Simulation summary

compound; system; theory; average Cr–N bond length [Å]; intermolecular d_min(H···H) [Å]; intermolecular d_min(C···H) [Å]; intermolecular d_min(Si···H) [Å]
solid Cr(C15H39N4Si3) (C15H39N4Si3 has SMILES C[Si](C)(C)[N-]CCN(CC[N-][Si](C)(C)C)CC[N-][Si](C)(C)C); molecular crystal, sp. gr. P21/c, Z(primitive) = 4; rev-vdW-DF2; 1.971; 2.20; 2.89; 3.33